Calculated properties

Task: estimate the HSE result for GdRuO4 in No. 29.
Answer: net moment 0.0 μB per atom

Task: estimate the r2SCAN+rVV10 result for FeIn2SiSe6 in No. 15.
Answer: net moment 0.0 μB per atom

Task: estimate the r²SCAN result for Sr3O2(SO4) in Cmc21.
Answer: net moment 0.0 μB per atom

Q: What does r²SCAN give for rock-salt SrO in Fm-3m?
A: The density is 5.01 g/cm³, the energy above competing phases is -830 meV/atom and the cohesive energy is 5.29 eV/atom.
Measurements on SrO (Fm-3m) find a density of 4.99 g/cm³ (rock salt, 300 K, X-ray density) and a cohesive energy of 5.2 eV per atom (atomization enthalpy at 298 K, from measured heats, thermochemical cycle).

Task: estimate the r2SCAN+rVV10 result for Hg2Cd3Se5 in R-3m.
Answer: density 7.52 g/cm³, energy above competing phases 111 meV/atom, cohesive energy 2.32 eV/atom and states at Fermi level 0.26 per eV per atom

Q: What does HSE06 fit to orders give for Al2Mo4O9 in No. 165 (transition: Néel)?
A: The mean-field Néel temperature by the fit to orders in HSE06 is 2898 K, the Curie-Weiss temperature by the fit to orders in HSE06 is -3276 K, the magnon bandwidth by the fit to orders in HSE06 is 508 meV and the magnon speed by the fit to orders in HSE06 is 152.1 km/s.

Task: estimate the r2SCAN+rVV10 result for ZnAl2SnO6 in No. 12.
Answer: net moment 0.0 μB per atom

Task: estimate the r²SCAN result for the (10-10) surface of KBa2BiFe4O10 in P63mc.
Answer: surface energy 0.6 J/m²

Task: estimate the r²SCAN result for PtAl4Ge5 in No. 115.
Answer: calculated band gap 0.0 eV

Task: estimate the r²SCAN result for Ba2V2Se5 in No. 2.
Answer: density 5.11 g/cm³, energy above competing phases 51 meV/atom and cohesive energy 4.46 eV/atom

Task: estimate the r2SCAN+rVV10 result for CuWF8 in No. 2.
Answer: volume 13 Å³ per atom

Q: What does GGA-PBEsol give for Mn3Zn3C in No. 57?
A: The shear modulus is 83 GPa and the Young's modulus is 209 GPa.

Q: What does r²SCAN give for Mn2BiSb in No. 187?
A: The energy of formation is -0.1 eV per atom.

Q: What does r²SCAN give for BaGe2NbN5 in No. 19?
A: The volume is 15 Å³ per atom.

Q: What does r2SCAN+rVV10 give for Ni3AgAs3 in No. 10?
A: The volume is 15 Å³ per atom.

Q: What does r2SCAN+rVV10 give for V3Se5 in No. 2?
A: The largest atomic moment is 1.84 μB, the magnetisation is 0.36 T, the size of the spin polarisation at Fermi level is 94 % and the lead of parallel spins over the best other order is 16 meV per magnetic atom.

Q: What does r2SCAN+U give for Sr3Cu4Tc2O9 in No. 67?
A: The energy of formation is -1.8 eV per atom.

Task: estimate the r2SCAN+rVV10 result for Ag5AlS4 in No. 82.
Answer: density 5.93 g/cm³, energy above competing phases -7 meV/atom and cohesive energy 3.62 eV/atom

Q: What does r²SCAN give for Ba5NiO2 in No. 164?
A: The energy of formation is -1.3 eV per atom.

Q: What does r²SCAN give for the (211) surface of ZrFe4Si2 in Pnnm?
A: The surface energy is 2.1 J/m².

Q: What does r²SCAN give for NbGe3 in No. 17?
A: The calculated band gap is 0.0 eV.

Q: What does r²SCAN give for TiCrGe in No. 139?
A: The shear modulus is 75 GPa and the Young's modulus is 186 GPa.

Task: estimate the the RPA on a reaction (on r2SCAN's orbitals) result for NiCO3 in R-3c (reaction: cathode_Li).
Answer: mean voltage with Li down to 1.5 V by the RPA 2.69 V

Task: estimate the LAK result for CaZn2P2 in No. 164.
Answer: energy of formation -0.9 eV per atom